ZrTcO4 [P-421m] / DFT (r2SCAN) / G: 94 GPa / Young's modulus of elasticity: 247 GPa
Rh2TaSn [I4/mmm] / DFT (r2SCAN) / density ρ: 13.06 g/cc / formation energy with respect to competing phases: 80 meV/atom / cohesive energy per atom: 6.00 eV atom⁻¹ / total density of states (TDOS) at E_F: 0.66 per eV per atom